[PBEsol] MoN6Nb5 (#187), under biaxial strain of +1.6% in the (0001) plane: out-of-plane strain normal to (0001) = -0.601 %
[HSE06@PBE] NbO5Ta (#31), under uniaxial strain of +1% in the [001] direction: calculated E_g^dir = 4.777 eV
[PBEsol] KNaSe (P4/nmm), on the lattice of NaAgSe: Debye temperature Θ_D from the average sound velocity = 143.2 K
[r2SCAN] InNaO6Zr2 (#123): calculated band gap E_g = 0.23 eV
[LDA] VFe2Al (Fm-3m): cell volume per atom = 10.9 Å3/atom
[revTPSS] Al3Nb (#139): cell volume per atom = 15.7 Å3/atom
[PBEsol] As2MgO6 (#136) (remark: doubtful): average electronic part of the relative permittivity = 4.699, static refractive index n(0) averaged over directions = 2.168
[PBE] AlGa2Sb3 (#44), under biaxial strain of +3.6% in the (001) plane: distance from gallium to the furthest atom in its first coordination sphere = 2.732 angstrom, out-of-plane strain normal to (001) = -3.210 %
[PBE+D3(BJ)] ordered PtS0.5Se1.5 (#156): N(E) within ~0.4 eV of E_F = 0.233 states/eV per atom
[PBEsol] TiVO4 (Cmmm), -3% uniaxial strain along [001], other dimensions held: N(E) within ~0.2 eV of E_F = 0.441 states/eV per atom, spin polarization around the Fermi energy = 91.78 %, maximum local spin moment = 0.914 Bohr magnetons
[r2SCAN] MoSi4Ti (#22): calculated band gap E_g = 0.00 eV
[MS2] AsGe2Sn (#25), at 2 GPa (remark: doubtful): N(E) within ~0.2 eV of E_F = 0.380 states/eV per atom
[LDA] Cu2FeSnS4 (Fmm2), +1.5% biaxial strain in the (100) plane: lattice parameter along the a axis = 7.403 angstrom, unit-cell edge length b = 7.651 angstrom, lattice constant c = 10.55 angstrom, ρ_calc = 4.778 g/cm3, nearest-neighbor distance averaged over all atoms = 2.255 angstrom, d_min(Cu–first shell) = 2.252 angstrom; vs lab value: unstrained Cu2FeSnS4 (stannite, I-42m): density 4.4 g/cm³ (average for mineral)
[GW (G0W0 from PBE)] GaN3Sc2 (#164): calculated band gap E_g = 1.78 eV
[PBE] O6ScSr2Ta (#38): ρ_calc = 6.031 g/cm3, nearest-neighbor distance averaged over all atoms = 2.129 angstrom, lattice parameter along the a axis = 8.225 angstrom, unit-cell edge length b = 5.764 angstrom, lattice constant c = 5.774 angstrom, Sr-site bond length averaged over the 12 nearest neighbours = 2.904 angstrom
[LDA] GaAlPAs (R3m), -1% biaxial strain in the (11-20) plane: calculated E_g^dir = 1.302 eV
[HSE06] AlN (#225): calculated band gap E_g = 5.82 eV; vs lab value: AlN (wurtzite, P63mc): band gap 6.2 eV (300 K, direct)
[r2SCAN] AlCuO6Sn2 (#146) (remark: doubtful: it includes the strain energy of another functional's geometry): heat of formation = -1.82 eV per atom
[MACE-MPA-0 (machine-learned potential)] AuAg9InSb (Pm) (remark: without LO-TO splitting): highest phonon wavenumber at q = 0 (without LO–TO splitting) = 132 1/cm
[LDA] As2B3GaN2 (#25): calculated E_g^dir = 1.124 eV
[PBEsol] AlCoF5 (#71): cell volume per atom = 11.5 Å3/atom
[PET-OMAD-S (machine-learned potential)] AlBNSb (#160): Hill-averaged shear modulus G_H = 70.41 GPa, polycrystalline Young's modulus (Hill) = 177.3 GPa, C11 = 249.3 GPa, C12 = 76.95 GPa, C13 = 47.86 GPa, C33 = 259.4 GPa
[HSE06] Cu2ScAlO4 (P-3m1): calculated band gap E_g = 3.27 eV
[PBE] GaS, ultrathin sheet, lattice fixed to that of GaSe: lowest Γ-point phonon frequency excluding acoustic modes (imaginary reported as negative) = 69.26 1/cm